Computed values

Compound  Space group  Theory  Result
Ti2ZnC MAX phase  -  r²SCAN  modulus of the zinc nuclear quadrupole coupling e²Qq/h 31.9 MHz; maximum zinc nuclear quadrupole resonance (NQR) frequency 9.58 MHz; main component Vzz of the EFG tensor at C 0.19 ×10²¹ V/m²; (Vxx − Vyy)/Vzz at the C site 0.00
Mg6ZnGa2  C2/m  r²SCAN  average partial charge on magnesium by Bader partitioning 1.22 e; average partial charge on zinc by Bader partitioning -1.52 e; average partial charge on gallium by Bader partitioning -2.69 e
AgMnIn2Te4  Fmm2  HSE  calculated Eg 0.00 eV
Na2BiScS4  P2/m  r²SCAN  main component Vzz of the EFG tensor at Bi 2.93 ×10²¹ V/m²; (Vxx − Vyy)/Vzz at the Bi site 0.02; modulus of the bismuth nuclear quadrupole coupling e²Qq/h 29.9 MHz; maximum bismuth nuclear quadrupole resonance (NQR) frequency 4.99 MHz; main component Vzz of the EFG tensor at Sc 0.72 ×10²¹ V/m²; (Vxx − Vyy)/Vzz at the Sc site 0.38